WMo3Se8 (P-6m2)
functional: HSE06@PBE
computed bandgap energy: 1.3 eV